Calculations on gaseous WOCl4(NHMe2)⁻ (doublet, anion of: tetrachloro(dimethylamine)oxotungsten) with ωB97X-D3(BJ) yield a zero-point energy of 2.854 eV.

With HSE06 + Boltzmann transport with a constant mean free path, we obtain for Ti3Pt5 in Ibam (r2SCAN structure, axes a < c < b) (remark: the same calculation in r2SCAN missed its lab check) an ordinary Hall coefficient R0 at 295 K in a weak field parallel to a (negative for electron-like carriers) of 0.028 ×10⁻¹⁰ m³/C, an ordinary RH (B ∥ b, B → 0, 295 K) of 1.54 ×10⁻¹⁰ m³/C, an ordinary weak-field Hall coefficient at 295 K with the field along the c axis (negative for electron-like carriers) of 5.12 ×10⁻¹⁰ m³/C and a directionally averaged low-field Hall coefficient R0 at T = 295 K of 2.23 ×10⁻¹⁰ m³/C.

With RPBE on r²SCAN geometries, we obtain for B_Ta substitutional defect in amorphous TaN (averaged over sites) (remark: not checked against measurements; a learned potential made the glass) a substitution energy with bulk B and bulk Ta as reference states of 1.38 eV.

With r²SCAN-D4/SMD//B3LYP-D4, we obtain for Ga–P bond cleavage in Ga(OH)2(H2O)-PH2 (a cluster model of GaP) by HF in aqueous solution (4 additional explicit water molecules, 1 M etchant, pathway in which the metal first binds the incoming group) (remark: this method missed its lab check; in ωB97M-V/SMD it lies below a neighboring minimum, so is no barrier from that side; includes the metal's uptake of water; the metal may hold too few waters) a free energy of the third transition state (Ga-P bond breaking) with respect to the isolated reactants at 25 °C of -25.7 kJ mol⁻¹.

With r²SCAN+rVV10 with HSE06 band edges, we obtain for interstitial silicon in As2Se3 in No. 12 (remark: a lower state may be missing; this method missed its lab check on levels) a zero-phonon line for electron capture in charge state +4 of 0.59 eV.

With r²SCAN-D4//ωB97X-D3(BJ), we obtain for the reactant complex of the gas-phase protolysis MoO2Br2 + CH3CH(CH3)OH → MoO2(CH3CH(CH3)O)Br + HBr (singlet) (remark: not checked against measurements) an enthalpy relative to the separated reactants at 298 K of -46.4 kJ mol⁻¹.

With RPBE//r²SCAN+rVV10, we obtain for the reaction GaCl3(g) → GaCl2* + Cl* (dissociative adsorption; GaCl2 goes to the Ge atom and Cl to the Si atom) at neighbouring atoms of two dimers in one row (bare Si and bare Ge) on otherwise H-terminated Si(001)-(2×1) (2.36 nm² simulation cell) (remark: not checked against measurements) a product energy referenced to the separated reactants of -2.08 eV.

Calculations on a sodium atom occupying an indium lattice site in ZB InP (defects of charge -2 at 1 × 10²⁰ cm⁻³, no scattering by free electrons or holes) with HSE06 (partly with r²SCAN force constants) + T-matrix and Boltzmann transport (remark: the same calculation in r2SCAN missed its lab check on dopants that give free carriers; the defect's scattering is probably a little low) yield a lattice thermal conductivity κL at 300 K including only the force-constant perturbation of the defect of 22.7 W m⁻¹ K⁻¹.

Calculations on HCl decomposition (HCl* → Cl* + H*) over N-modified Rh(111) with 6.0 N adatoms per nm² (periodic surface cell of 1.01 square nanometres) with harmonic transition-state theory on r²SCAN+rVV10//rev-vdW-DF2 (remark: the same calculation in rev-vdW-DF2 missed its lab check on clean surfaces' barriers; the layer rearranges into a lower form than its reference; the layer has a lower arrangement that the search missed; the slab's lower magnetic state isn't used) yield a log₁₀(k_−1/s⁻¹), reverse step, per site with θ = 1 for each reacting adsorbate, T = 300 °C of 6.7.

With ωB97M-V/SMD//B3LYP-D4, we obtain for the third transition state in the aqueous oxidation of the Ga-As bond of Ga(OH)2(H2O)-AsH2 (a cluster model of GaAs) by H2O2 with H3O⁺ (3 further explicit waters, etchant at 1 mol/L, its parts already together, multistep oxidation; at this point: Ga-As breaks) a WBI of the Ga–As bond to the leaving group of 0.36, an IAO partial charge of the central Ga of 1.28 e and a partial charge on the leaving arsenic from intrinsic atomic orbital analysis of 0.71 e.

Calculations on polar orthorhombic (Pca21) ZrO2 with Ce on 12.5% of the cation sites ((111) film at 0% biaxial strain, one quasi-random Zr28Ce4O64 cell, single domain, axis 1 the long one and 3 along the polarization as counted from fluorite) with r²SCAN+rVV10 (remark: not checked against measurements) yield an e33 of -1.75 C/m², an e31 of -1.47 C/m², an e32 of -1.76 C/m², an e15 of -0.16 C/m² and an e24 of 0.74 C/m².

Calculations on interstitial hydrogen in m-HfO2 (charge -1, C1 symmetry, local vibrational mode: the 2nd highest of 3) with HSE06 at r²SCAN's lattice yield a harmonic frequency of 1405 1/cm.

With harmonic transition-state theory on optB88-vdW//rev-vdW-DF2, we obtain for the decomposition of chemisorbed or physisorbed AlH2I to surface-bound AlH2 and I on Al/Co-terminated CoAl(110) (remark: the same calculation in rev-vdW-DF2 missed its lab check on barriers; the saddle is mainly another motion than the bond's breaking) a 200 °C forward rate constant, log10(k/s⁻¹) of 3.5, a 300 °C forward rate constant, log10(k/s⁻¹) of 5.0, a 400 °C forward rate constant, log10(k/s⁻¹) of 6.0, a log₁₀(k_−1/s⁻¹), reverse step, per site with θ = 1 for each reacting adsorbate, T = 300 °C of 4.1 and a log10 of the fraction of gas-phase collisions with the surface that lead to reaction at 300 °C of 0.0.

Calculations on the exchange reaction RhCl3(g) + Si2H6(g) → RhHCl2(g) + SiH3SiH2Cl(g) with ωB97M-V on a saddle from the learned potential OrbMol-v2 (remark: not checked against measurements; DFT didn't confirm this saddle; a ground state's spin is unsure) yield a saddle-point electronic energy on the singlet PES relative to the reactant asymptote of -128.1 kJ mol⁻¹.

With RPBE, we obtain for fcc Cu(111) leads across roughly 10 Å of liquid-quenched Ta3SiN2 (minimum-energy sample among 3 small ones, layers listed bottom up, close-packed directions aligned, leads in twin orientation) (remark: the same calculation in r2SCAN missed its lab check; a learned potential made the glass) a W_sep,rigid at the weakest cut of 2.13 J m⁻², a work of separation with relaxation, at the weakest rigid cut of 1.66 J m⁻², an unrelaxed separation work between the underlying Cu and the Ta3SiN2 of 2.13 J m⁻² and a rigid W_sep at the Ta3SiN2/upper Cu interface of 2.54 J m⁻².

Calculations on a platinum atom occupying a gallium lattice site in InGaZnO4 (indium gallium zinc oxide) in No. 10 (cation-ordered structure, total magnetic moment 0 μB for q = +1 and 1 μB for q = 0) with HISS yield a ΔQ in the one-dimensional configuration coordinate diagram (+1/0) of 2.30 amu^½ Å and a max. atomic displacement, +1/0 of 0.24 Å.